Calculated properties

r²SCAN+rVV10 run on Bi3Te2S in P-3m1 finished: rms vibrational amplitude of bismuth in the c direction at 298 K = 0.141 Å, √⟨u_⊥c²⟩ of Bi at 298 K = 0.118 Å, rms vibrational amplitude of tellurium in the c direction at 298 K = 0.111 Å, √⟨u_⊥c²⟩ of Te at 298 K = 0.101 Å, rms vibrational amplitude of sulfur in the c direction at 298 K = 0.127 Å, √⟨u_⊥c²⟩ of S at 298 K = 0.108 Å
r²SCAN+rVV10 run on ordered Cd0.5Zn0.5Te0.5Se0.5 in R3m finished: rms vibrational amplitude of cadmium in the c direction at 298 K = 0.137 Å, √⟨u_⊥c²⟩ of Cd at 298 K = 0.143 Å, rms vibrational amplitude of zinc in the c direction at 298 K = 0.131 Å, √⟨u_⊥c²⟩ of Zn at 298 K = 0.129 Å, rms vibrational amplitude of tellurium in the c direction at 298 K = 0.115 Å, √⟨u_⊥c²⟩ of Te at 298 K = 0.111 Å
r²SCAN+rVV10 run on ZnSnSbAs in I212121 finished: Sb rms displacement from equilibrium along a, ⟨u_a²⟩^(1/2), at 298 K = 0.108 Å, b-axis RMS displacement of Sb at 298 K = 0.106 Å, rms vibrational amplitude of antimony in the c direction at 298 K = 0.103 Å, As rms displacement from equilibrium along a, ⟨u_a²⟩^(1/2), at 298 K = 0.103 Å, b-axis RMS displacement of As at 298 K = 0.103 Å, rms vibrational amplitude of arsenic in the c direction at 298 K = 0.106 Å
r2SCAN meta-GGA run on Cu2Te2O5Cl2 in P-4 finished: rms vibrational amplitude of oxygen in the c direction at 298 K = 0.095 Å, √⟨u_⊥c²⟩ of O at 298 K = 0.133 Å